Within r2SCAN meta-GGA, the Mn-Au compound MnAu₄ (I4/m) is found to have an elastic shear modulus of 32 GPa and a tensile modulus of 90 GPa.
Within r2SCAN meta-GGA, the hafnium cobalt germanide HfCoGe (Pnma) is found to have an elastic shear modulus of 78 GPa and a tensile modulus of 202 GPa.
the hafnium titanium oxide HfTi₂O (Cmmm) was studied in r2SCAN meta-GGA, where its elastic shear modulus equals 108 GPa and its tensile modulus equals 264 GPa.
chalcopyrite AgGaSe2 (I-42d) was studied in r2SCAN meta-GGA, where its elastic shear modulus equals 17 GPa and its tensile modulus equals 47 GPa.
Within r2SCAN meta-GGA, the Y-Ni-Zn-Al compound YNi₃ZnAl (P-62m) is found to have an elastic shear modulus of 66 GPa and a tensile modulus of 169 GPa.
Within r2SCAN+rVV10, ordered TiSe₁.₅S₁.₅ (Pm) is found to have an elastic shear modulus of 21 GPa and a tensile modulus of 54 GPa.
Within r2SCAN meta-GGA, hetaerolite (zinc manganite) is found to have an elastic shear modulus of 62 GPa and a tensile modulus of 164 GPa.
Within r2SCAN meta-GGA, ScAlN2 (Pmc21) is found to have an elastic shear modulus of 57 GPa and a tensile modulus of 152 GPa.
the calcium bismuth oxide Ca₂BiO₄ (Pbam) was studied in r2SCAN meta-GGA, where its elastic shear modulus equals 55 GPa and its tensile modulus equals 143 GPa.
Within r2SCAN meta-GGA, Mg3Fe8Al (P3m1) is found to have an elastic shear modulus of 57 GPa and a tensile modulus of 145 GPa.
Within r2SCAN+rVV10, Pr3GaTe2 (Fddd) is found to have an elastic shear modulus of 31 GPa and a tensile modulus of 80 GPa.
Within r2SCAN meta-GGA, the zirconium silicide Zr₃Si₂ (P4/mbm) is found to have an elastic shear modulus of 94 GPa and a tensile modulus of 231 GPa.
the silver nickel fluoride Ag₃NiF₆ (P2₁/c) was studied in r2SCAN+U, where its elastic shear modulus equals 15 GPa and its tensile modulus equals 43 GPa.
stibioclaudetite (SbAsO3) (P21/c) was studied in r2SCAN+rVV10, where its elastic shear modulus equals 19 GPa and its tensile modulus equals 45 GPa.
Within r2SCAN meta-GGA, the Fe-Co-Al compound Fe₂CoAl (Immm) is found to have an elastic shear modulus of 94 GPa and a tensile modulus of 235 GPa.
the La-Mg-Rh compound La₄Mg₃Rh₂ (P2/m) was studied in r2SCAN meta-GGA, where its elastic shear modulus equals 20 GPa and its tensile modulus equals 52 GPa.